Calculations on the La-Au-In compound LaAuIn [P$\bar{6}$2m] with r²SCAN yield a centroid of the occupied gold d states of -5.08 eV.

With r2SCAN+rVV10, we obtain for the Pt-Au compound Pt$_3$Au [Pm$\bar{3}$m] a centroid of the occupied gold d states of -4.43 eV.

Calculations on the La-Pd-Au compound La$_2$Pd$_7$Au$_3$ [R3m] with r2SCAN+rVV10 yield a centroid of the occupied gold d states of -3.88 eV.

With r²SCAN, we obtain for the La-Pd-Au compound LaPd$_5$Au$_2$ [P4/mmm] a centroid of the occupied gold d states of -3.82 eV.

Calculations on the Pd-Au-Hg compound Pd$_4$Au$_3$Hg [Im$\bar{3}$m] with r²SCAN yield a centroid of the occupied gold d states of -3.75 eV.

Calculations on the Pd-Au-Tl compound Pd$_5$Au$_2$Tl [P4/mmm] with GGA-PBE yield a centroid of the occupied gold d states of -3.60 eV.

Calculations on the Pd-Au-Hg compound Pd$_2$AuHg [Fm$\bar{3}$m] with GGA-PBE yield a centroid of the occupied gold d states of -3.71 eV.